Calculated properties

Q: What does DFT (PBEsol) give for La₈W₂Te₄SeS (C2/m)?
A: The lowest optical-branch frequency at the BZ center (negative for an imaginary mode) is -119.8 cm^-1.